## HfSeH2 (space group R-3m)
TASK results
electron band mass: 0.57 mₑ

## Cs2N3Br (space group P4/mbm)
HSE06 results
electron band mass: 0.68 mₑ

## MgZn3Se3Te (space group P3m1)
HISS results
electron band mass: 0.16 mₑ

## Mg5STe4 (space group I-4m2)
mBEEF results
electron band mass: 0.29 mₑ

## Ga4Se3S (space group Pmc21)
r2SCAN+D3(BJ) results
electron band mass: 0.29 mₑ

## CdZn3S3Te (space group Cm)
BEEF-vdW results
electron band mass: 0.13 mₑ

## Mg2AgGaSeS3 (space group Cm)
GGA-PBEsol results
electron band mass: 0.19 mₑ

## Sr2PdO4 (space group Pbam)
r²SCAN results
electron band mass: 1.64 mₑ

## K2PbSeTe (space group P21/m)
GGA-PBEsol results
electron band mass: 0.36 mₑ

## CsRbAg2SSe (space group Pm)
HSE06 results
electron band mass: 0.46 mₑ

## ScIn3GaN5 (space group Imm2)
r2SCAN+D3(BJ)-ATM results
electron band mass: 0.13 mₑ

## LuBiO3 (space group Pnma)
HISS+SOC results
remark: doubtful
electron band mass: 0.92 mₑ